Q: What does binary-encounter-Bethe (BEB) theory on Hartree-Fock orbitals with an ωB97M-V threshold give for gaseous GeHMe (name: hydrido(methyl)germanium) (remark: not checked against measurements)?
A: The electron-impact ionization rate coefficient (Maxwellian electrons, kT = 2 eV) is 4.6e-16 m³/s, the electron-impact ionization rate coefficient (Maxwellian electrons, kT = 3 eV) is 2.9e-15 m³/s, the electron-impact ionization rate coefficient (Maxwellian electrons, kT = 5 eV) is 1.5e-14 m³/s and the electron-impact ionization rate coefficient (Maxwellian electrons, kT = 10 eV) is 6.4e-14 m³/s.